Q: What does r2SCAN+rVV10 give for Yb(NO3)3 [P21/c]?
A: The bandgap pressure coefficient αP is 31.9 meV/GPa, the calculated band gap volume deformation potential is -0.81 eV, the calculated direct band gap deformation potential ∂Eg,dir/∂ln V is -0.82 eV, the d ln μ/d ln V of the magnetic moment μ is -0.03 and the bulk modulus is 25.4 GPa.

Task: estimate the r2SCAN+U shifted to the HSE06 gap result for KFeIrO6 [C2, no. 5].
Answer: calculated E_onset − Eg 0.03 eV, optical absorption edge at 10 μm⁻¹ (direct transitions only) 1.77 eV, α_direct at λ = 589 nm 19 per μm and ideal solar conversion efficiency of a 0.5 micron thick PV cell without phonon-assisted absorption 27.3 %

Task: estimate the DFT (r2SCAN) result for NiRh4Ga3 [Pmmm, no. 47].
Answer: net magnetization 0.21 μ_B/atom

Q: What does r2SCAN+rVV10 give for Cu2BeSnTe4 [I-4]?
A: The ratio of bulk modulus to shear modulus is 2.06, the speed of longitudinal sound waves is 3.96 km/s, the shear-wave speed cs is 2.15 km/s, the Debye velocity is 2.40 km/s, the characteristic Debye temperature Θ is 239 K and the κph,min is 0.51 W/mK.